DFT results

When ethanol adsorbed on amorphous SiO2 with 4.1 OH per nm² (1.45 nm² cell) is calculated with rev-vdW-DF2//r2SCAN+rVV10 (remark: not checked against measurements; one patch of a glass that a learned potential made; the slab has a lower form), the E_ads of the molecule (negative = bound) is -0.98 eV.
We ran r2SCAN on an O atom (bonded to 1 Ga and 2 Zn; 3.82 Å from the defect) at interstitial H (charge -1; as a hydroxyl; nearest metals Ga at 2.3 Å, Zn at 2.4 Å, In at 2.6 Å, Zn at 2.9 Å and In at 3.0 Å) in low-density a-InGaZnO4 model with ρ = 4.75 g·cm⁻³ (remark: such values missed their lab check; a learned potential made the glass; metals trap two of the electrons, and in HSE06 such forms are almost never as stable as charge +1) and found that its ¹⁷O quadrupolar coupling constant C_Q is 4.68 MHz and its EFG asymmetry parameter η is 0.38.